Simulation summary

* interstitially incorporated Mg in H-containing amorphous SiBCN (8% H), q = +2, midgap Fermi level, mean over the most stable site in each supercell: r2SCAN+rVV10 on r2SCAN geometries (remark: not checked against measurements; the glass is a bond-switching model; the guest binds to a flaw of the glass in some cells; the glass settled further in some cells) heat of solution relative to bulk Mg -0.85 eV, solution energy (atomic Mg reference) -2.67 eV
* organosilicate glass (SiCOH) with CH2 as a quarter of its bridges (modelled as Si32C16O48H32), one N2 molecule, at one cell's lowest site, centred 2.76 Å from the nearest atom of the undisturbed glass, closest contact N to H 2.59 Å: r2SCAN+rVV10 (remark: not checked against measurements; the glass is a bond-switching model) energy of solution from the gas phase (negative if energetically favourable) -0.29 eV, zero-point energy correction to the solution energy 0.02 eV